DFT results

| formula | case | theory | remark | result |
|---|---|---|---|---|
| low-density amorphous InGaZnO4 (4.75 g/cm³) | O atom (bonded to 1 In and 2 Ga; 3.53 Å from the defect) at interstitial H (charge -1; as H on metal; nearest metals Zn at 1.7 Å, In at 1.8 Å, Zn at 2.9 Å, In at 3.2 Å and Ga at 3.3 Å) | HSE06 on r2SCAN geometries | such values missed their lab check; a learned potential made the glass; usually not the lowest form at this charge | ¹⁷O quadrupolar coupling constant C_Q 5.45 MHz |
| In-Ga-Zn oxide (amorphous, 1:3:2 metal atomic ratio) | O atom (bonded to 2 Ga and 2 Zn; 2.54 Å from the defect) at an O vacancy holding one H (charge -1; as H on metal; the missing O was bonded to 3 Ga and 1 Zn; nearest metals Ga at 2.0 Å, Ga at 2.2 Å, Ga at 2.4 Å, Zn at 2.4 Å and Ga at 3.0 Å) | HSE06 on r2SCAN geometries | such values missed their lab check; a learned potential made the glass; it may ionize in a larger cell; metals trap two of the electrons, and in HSE06 such forms are almost never as stable as charge +1; includes a lasting rearrangement of the glass | ¹⁷O quadrupolar coupling constant C_Q 4.53 MHz |
| In-Ga-Zn oxide (amorphous, 2:3:1 metal atomic ratio) | O atom (bonded to 1 In, 1 Ga and 1 Zn at 1.82 to 2.08 Å), defect-free, quenched sample 1 | HSE06 on r2SCAN geometries | such values missed their lab check; a learned potential made the glass | ¹⁷O quadrupolar coupling constant C_Q 5.18 MHz |
| In-Ga-Zn oxide (amorphous, 4:1:1 metal atomic ratio) | O atom (bonded to 4 In; 3.64 Å from the defect) at interstitial H (charge -1; as H on metal; nearest metals Zn at 1.7 Å, In at 2.3 Å, In at 2.4 Å, In at 2.5 Å and In at 3.0 Å) | DFT-r2SCAN | such values missed their lab check; a learned potential made the glass; usually not the lowest form at this charge; includes a lasting rearrangement of the glass | ¹⁷O quadrupolar coupling constant C_Q 3.14 MHz; electric-field-gradient (EFG) asymmetry η 0.84 |
| a-InGaO (In:Ga = 1:5) | O atom (bonded to 3 Ga; 3.69 Å from the defect) at interstitial H (charge -1; as H on metal; nearest metals Ga at 1.5 Å, Ga at 2.8 Å, Ga at 3.1 Å, Ga at 3.3 Å and In at 3.4 Å) | HSE06 on r2SCAN geometries | such values missed their lab check; a learned potential made the glass; usually not the lowest form at this charge | ¹⁷O quadrupolar coupling constant C_Q 5.81 MHz |
| amorphous In-Ga-Zn oxide (In:Ga:Zn = 4:2:3) | O atom (bonded to 1 In, 1 Ga and 2 Zn; 2.99 Å from the defect) at an O vacancy (charge 0; the missing O was bonded to 2 In and 1 Ga; nearest metals Ga at 1.4 Å, In at 1.8 Å, In at 2.3 Å, Zn at 2.7 Å and Zn at 3.4 Å) | HSE06 on r2SCAN geometries | such values missed their lab check; a learned potential made the glass; the sign means little, as η is near 1 | ¹⁷O quadrupolar coupling constant C_Q -4.15 MHz |
| In-Ga-Zn oxide (amorphous, 1:1:4 metal atomic ratio) | O atom (bonded to 1 In and 3 Zn; 3.35 Å from the defect) at an O vacancy holding one H (charge -1; as H on metal; the missing O was bonded to 1 Ga and 3 Zn; nearest metals Ga at 1.7 Å, Zn at 2.0 Å, Zn at 2.5 Å, Zn at 2.6 Å and Zn at 3.3 Å) | HSE06 on r2SCAN geometries | such values missed their lab check; a learned potential made the glass; it may ionize in a larger cell; metals trap two of the electrons, and in HSE06 such forms are almost never as stable as charge +1; includes a lasting rearrangement of the glass | ¹⁷O quadrupolar coupling constant C_Q 4.61 MHz |
| In-Ga-Zn oxide (amorphous, 5:1:3 metal atomic ratio) | O atom (bonded to 1 In, 1 Ga and 2 Zn; 2.97 Å from the defect) at interstitial H (charge +1; as a hydroxyl; nearest metals Zn at 2.3 Å, Zn at 2.6 Å, In at 2.6 Å, In at 2.6 Å and Ga at 2.8 Å) | HSE06 on r2SCAN geometries | such values missed their lab check; a learned potential made the glass | ¹⁷O quadrupolar coupling constant C_Q -1.87 MHz |
| amorphous In-Ga-Zn oxide (In:Ga:Zn = 10:1:1) | O atom (bonded to 4 In at 2.10 to 2.37 Å), defect-free, quenched sample 1 | r2SCAN with semicore states | such values missed their lab check; a learned potential made the glass | ¹⁷O quadrupolar coupling constant C_Q 1.33 MHz |
| amorphous In-Ga-Zn oxide (In:Ga:Zn = 1:2:1) | O atom (bonded to 3 Ga; 2.72 Å from the defect) at interstitial H (charge -1; as H on metal; nearest metals Ga at 1.6 Å, Ga at 2.4 Å, Ga at 2.7 Å, Ga at 2.8 Å and Zn at 3.4 Å) | DFT-r2SCAN | such values missed their lab check; a learned potential made the glass; usually not the lowest form at this charge | ¹⁷O quadrupolar coupling constant C_Q 5.24 MHz; electric-field-gradient (EFG) asymmetry η 0.32 |